{"compound": "the gas-phase reaction SiI3OCH(CH3)2 → CH3CHCH2 + SiI3OH", "method": "CCSD(T)//PBE0-D3(BJ)", "remark": "the same calculation in ωB97M-V missed its lab check on main-group barriers", "activation enthalpy ΔH‡ at 298 K, one step [kJ mol⁻¹]": 224.7}
{"compound": "the gas-phase reaction Hf(MeCp)2(CH3)2 + cyclo[OSiH2OSiH2] → Hf(OSiH2OSiH2CH3)(MeCp)2(CH3)", "system": "second reactant: a molecular model of a siloxane ring of two Si; surface modeled: silica", "method": "r2SCAN-D4//ωB97X-D3(BJ)", "remark": "not checked against measurements", "activation enthalpy at 298 K relative to the separated reactants on the singlet surface [kJ mol⁻¹]": 9.6}
{"compound": "gas-phase reaction Al(CH3CH(CH2)CH3)2(dmap) → AlH(CH3CH(CH2)CH3)(dmap) + CH3C(CH2)CH3", "system": "dmap: 1-dimethylamino-2-propoxide", "method": "RPBE//PBE0-D3(BJ)", "remark": "the same calculation in ωB97M-V missed its lab check on main-group barriers", "activation enthalpy ΔH‡ at 298 K, one step [kJ mol⁻¹]": 158.1}
{"compound": "the gas-phase reaction Pb(NEtMe)2 → PbH(NEtMe) + MeN=CHMe", "method": "r2SCAN-D4//PBE0-D3(BJ)", "remark": "not checked against measurements", "ΔH‡_298K for a single step [kJ mol⁻¹]": 102.1}
{"compound": "the gas-phase reaction Ta(NMe2)5 → TaH(NMe2)4 + MeN=CH2", "method": "ωB97M-V//PBE0-D3(BJ)", "remark": "not checked against measurements; the saddle lies below the separated products", "ΔH‡_298K for a single step [kJ mol⁻¹]": 152.1, "Gibbs free energy of activation at 298 K and 1 bar (one step) [kJ mol⁻¹]": 151, "Gibbs free energy of activation at 500 K and 1 bar (one step) [kJ mol⁻¹]": 152, "Gibbs free energy of activation at 700 K and 1 bar (one step) [kJ mol⁻¹]": 152}
{"compound": "the gas-phase silylation Nb((CH3)3CN)(N(CH3)2)3 + SiH4 → Nb((CH3)3CN)(N(CH3)2)2(SiH3) + HN(CH3)2", "method": "r2SCAN-D4//ωB97X-D3(BJ)", "remark": "not checked against measurements", "activation enthalpy at 298 K relative to the separated reactants on the singlet surface [kJ mol⁻¹]": 102.7}
{"compound": "the gas-phase oxidative addition RhCl(PF3)2 + N2H4 → Rh(NH2)2Cl(PF3)2", "method": "PBE0-D3(BJ)//ωB97X-D3(BJ)", "remark": "the same calculation in ωB97M-V missed its lab check on activation energies; spin-contaminated", "activation enthalpy at 298 K relative to the separated reactants on the singlet surface [kJ mol⁻¹]": 50.8}
{"compound": "gas-phase reaction Se(OEt)2 → SeH(OEt) + MeCHO", "method": "ωB97M-V//PBE0-D3(BJ)", "remark": "not checked against measurements", "ΔH‡_298K for a single step [kJ mol⁻¹]": 197.0, "Gibbs free energy of activation at 298 K and 1 bar (one step) [kJ mol⁻¹]": 199, "Gibbs free energy of activation at 500 K and 1 bar (one step) [kJ mol⁻¹]": 200, "Gibbs free energy of activation at 700 K and 1 bar (one step) [kJ mol⁻¹]": 200}
{"compound": "the gas-phase reaction Ge(iPr)4 → GeH(iPr)3 + propene", "method": "CCSD(T)//PBE0-D3(BJ)", "remark": "not checked against measurements", "ΔH‡_298K for a single step [kJ mol⁻¹]": 383.6}
{"compound": "gas-phase reaction SnMe3(nPr) → SnHMe3 + propene", "method": "PBE0-D3(BJ)", "remark": "not checked against measurements", "ΔH‡_298K for a single step [kJ mol⁻¹]": 303.4, "Δ‡S (one step, 298 K, 1 bar) [J/(mol K)]": -6}
{"compound": "gas-phase ligand-exchange reaction AlH(CH3)2 + SiCl4 → AlH(CH3)Cl + SiCl3CH3", "method": "r2SCAN-D4//ωB97X-D3(BJ)", "remark": "not checked against measurements", "activation enthalpy at 298 K relative to the separated reactants on the singlet surface [kJ mol⁻¹]": 71.7}
{"compound": "gas-phase reaction Si(CH3)3(NHSi(CH3)3) + B(OH)(OSiH3)2 → Si(CH3)3(OB(OSiH3)2) + Si(CH3)3(NH2)", "system": "second reactant: a molecular model of boron's hydroxyl; surface modeled: silica", "method": "PBE0-D3(BJ)//ωB97X-D3(BJ)", "remark": "not checked against measurements", "activation enthalpy at 298 K relative to the separated reactants on the singlet surface [kJ mol⁻¹]": 69.0}
{"compound": "gas-phase reaction Ru(C2H5)Cp(CO) + HOSiH2OSiH2OH → RuH(OSiH2OSiH2OH)(C2H5)Cp(CO)", "system": "second reactant: a molecular model of a pair of neighbouring silanols; surface modeled: silica", "method": "PBE0-D3(BJ)//ωB97X-D3(BJ)", "remark": "not checked against measurements; a proton relay through the neighboring OH wasn't searched, and can be far lower", "activation enthalpy at 298 K relative to the separated reactants on the singlet surface [kJ mol⁻¹]": 67.4}
{"compound": "the gas-phase silylation SiH2Cl2 + SiHCl3 → SiHCl2SiCl3 + H2", "method": "CCSD(T)//ωB97X-D3(BJ)", "remark": "not checked against measurements", "activation enthalpy at 298 K relative to the separated reactants on the singlet surface [kJ mol⁻¹]": 288.4}
{"compound": "gas-phase ligand-exchange reaction MoO2Cl2 + Si2H6 → MoH(O)2Cl + SiH3SiH2Cl", "method": "PBE0-D3(BJ)//ωB97X-D3(BJ)", "remark": "not checked against measurements", "activation enthalpy at 298 K relative to the separated reactants on the singlet surface [kJ mol⁻¹]": 99.0}
{"compound": "the gas-phase reaction AlH2(EtCp) → AlH2(CH3) + cyclo[C(CH2)CHCHCHCH]", "method": "r2SCAN+rVV10//PBE0-D3(BJ)", "remark": "the same calculation in ωB97M-V missed its lab check on main-group barriers; a bond opens before this saddle, over an unknown barrier", "activation enthalpy ΔH‡ at 298 K, one step [kJ mol⁻¹]": 179.7}
{"compound": "gas-phase reaction Ru(cymene) + Si(OH)4 → RuH(OSi(OH)3)(cymene)", "system": "second reactant: a molecular model of a silanol, in a model with no Si-H; surface modeled: silica; cymene: p-cymene", "method": "ωB97M-V//ωB97X-D3(BJ) (ωB97X-V for some structures)", "remark": "not checked against measurements; another of the model's groups binds in the highest saddle, which may lie too low", "activation enthalpy at 298 K relative to the separated reactants on the triplet surface [kJ mol⁻¹]": 18.0}
{"compound": "gas-phase reaction Hf(CH3O)(MeCp)2(CH3) + SiH3OH → Hf(OSiH3)(MeCp)2(CH3) + CH3OH", "system": "second reactant: a molecular model of a lone silanol, in its smallest model; surface modeled: silica", "method": "PW6B95-D3(BJ)//ωB97X-D3(BJ)", "remark": "not checked against measurements", "activation enthalpy at 298 K relative to the separated reactants on the singlet surface [kJ mol⁻¹]": -9.4}
{"compound": "gas-phase abstraction Sc(MeCp)3 + H → Sc(cyclo[C(CH2)CHCHCHCH])(MeCp)2 + H2", "method": "r2SCAN-D4//ωB97X-D3(BJ)", "remark": "the same calculation in ωB97M-V missed its lab check on activation energies", "H(TS) − H(separated reactants) at 298 K on the doublet (S = 1/2) surface [kJ mol⁻¹]": -12.1}
{"compound": "gas-phase ligand-exchange reaction GaF3 + SiH2Cl2 → GaClF2 + SiH2ClF", "method": "PW6B95-D3(BJ)//ωB97X-D3(BJ)", "remark": "not checked against measurements", "activation enthalpy at 298 K relative to the separated reactants on the singlet surface [kJ mol⁻¹]": -35.0}
{"compound": "gas-phase reaction SiPh(OMe)3 + NH3 → Si(NH2)(OMe)3 + C6H6", "method": "ωB97M-V//PBE0-D3(BJ)", "remark": "not checked against measurements; the barrier from the reactants' complex may be much higher", "ΔH‡ (298 K), one step, relative to separated reactants [kJ mol⁻¹]": 185.0, "ΔG‡ (298 K, 1 bar), one step, relative to separated reactants [kJ mol⁻¹]": 236, "ΔG‡ (500 K, 1 bar), one step, relative to separated reactants [kJ mol⁻¹]": 269, "ΔG‡ (700 K, 1 bar), one step, relative to separated reactants [kJ mol⁻¹]": 301}
{"compound": "the gas-phase reaction GeCl3(NMe2) → GeHCl3 + MeN=CH2", "method": "ωB97M-V//PBE0-D3(BJ)", "remark": "not checked against measurements", "ΔH‡_298K for a single step [kJ mol⁻¹]": 308.1, "Gibbs free energy of activation at 298 K and 1 bar (one step) [kJ mol⁻¹]": 307, "Gibbs free energy of activation at 500 K and 1 bar (one step) [kJ mol⁻¹]": 307, "Gibbs free energy of activation at 700 K and 1 bar (one step) [kJ mol⁻¹]": 308}
{"compound": "the gas-phase reaction Zr(nPr)(NMe2)3 → ZrH(NMe2)3 + propene", "method": "ωB97M-V//PBE0-D3(BJ)", "remark": "not checked against measurements", "ΔH‡_298K for a single step [kJ mol⁻¹]": 127.6, "Gibbs free energy of activation at 298 K and 1 bar (one step) [kJ mol⁻¹]": 131, "Gibbs free energy of activation at 500 K and 1 bar (one step) [kJ mol⁻¹]": 132, "Gibbs free energy of activation at 700 K and 1 bar (one step) [kJ mol⁻¹]": 134}
{"compound": "gas-phase reaction Ga(iPr)Cl2 → GaHCl2 + propene", "method": "ωB97M-V//PBE0-D3(BJ)", "remark": "this method missed its lab check", "ΔH‡_298K for a single step [kJ mol⁻¹]": 194.9, "Gibbs free energy of activation at 298 K and 1 bar (one step) [kJ mol⁻¹]": 198, "Gibbs free energy of activation at 500 K and 1 bar (one step) [kJ mol⁻¹]": 200, "Gibbs free energy of activation at 700 K and 1 bar (one step) [kJ mol⁻¹]": 201}
{"compound": "gas-phase reaction GeH4 → GeH2 + H2", "method": "CCSD(T)//PBE0-D3(BJ)", "remark": "the same calculation in ωB97M-V missed its lab check", "ΔH‡_298K for a single step [kJ mol⁻¹]": 205.1}
{"compound": "gas-phase reaction HCl + SiH3OSiOSiH3 → SiHCl(OSiH3)2", "system": "second reactant: a molecular model of a twofold Si, which is a silylene; surface modeled: silica", "method": "ωB97M-V//ωB97X-D3(BJ)", "remark": "not checked against measurements", "activation enthalpy at 298 K relative to the separated reactants on the singlet surface [kJ mol⁻¹]": 55.7}
{"compound": "gas-phase formation of Al(NH2NH)(C2H5)2 and C2H6 from Al(C2H5)3 and N2H4 by protonolysis", "method": "PBE0-D3(BJ)//ωB97X-D3(BJ)", "remark": "the same calculation in ωB97M-V missed its lab check on activation energies", "activation enthalpy at 298 K relative to the separated reactants on the singlet surface [kJ mol⁻¹]": -1.5}
{"compound": "gas-phase reaction WCl5 + SiH(NH2)3 → WHCl4 + SiCl(NH2)3", "system": "second reactant: a molecular model of a hydride on nitride; surface modeled: silicon nitride", "method": "r2SCAN-D4//ωB97X-D3(BJ)", "remark": "not checked against measurements; another of the model's groups binds in the highest saddle, which may lie too low; strong spin-orbit coupling is left out", "H(TS) − H(separated reactants) at 298 K on the doublet (S = 1/2) surface [kJ mol⁻¹]": 14.3}
{"compound": "gas-phase oxidative addition RhCp + H2O → RhHCp(OH)", "method": "r2SCAN-D4//ωB97X-D3(BJ)", "remark": "the same calculation in ωB97M-V missed its lab check on activation energies", "activation enthalpy at 298 K relative to the separated reactants on the triplet surface [kJ mol⁻¹]": -7.2}
{"compound": "gas-phase reaction Al(N(CH3)2)2F → AlH(N(CH3)2)F + CH3NCH2", "method": "r2SCAN+rVV10//PBE0-D3(BJ)", "remark": "the same calculation in ωB97M-V missed its lab check on main-group barriers; the saddle lies below the separated products", "activation enthalpy ΔH‡ at 298 K, one step [kJ mol⁻¹]": 156.6}
{"compound": "gas-phase reaction Ru(acac)3 → Ru(acac)2(CH3) + CH3C(O)CHCO", "system": "acac: acetylacetonate", "method": "ωB97M(2)//ωB97M-V", "remark": "the same calculation in ωB97M-V missed its lab check on main-group barriers; the saddle lies below the separated products; a bond opens before this saddle, over an unknown barrier", "activation enthalpy ΔH‡ at 298 K, one step [kJ mol⁻¹]": 230.6}
{"compound": "gas-phase reaction Ge(OEt)2 → GeH(OEt) + MeCHO", "method": "ωB97M-V", "remark": "not checked against measurements; the saddle lies below the separated products", "ΔH‡_298K for a single step [kJ mol⁻¹]": 145.6, "Gibbs free energy of activation at 298 K and 1 bar (one step) [kJ mol⁻¹]": 147, "Gibbs free energy of activation at 500 K and 1 bar (one step) [kJ mol⁻¹]": 147, "Gibbs free energy of activation at 700 K and 1 bar (one step) [kJ mol⁻¹]": 147, "Δ‡S (one step, 298 K, 1 bar) [J/(mol K)]": -4}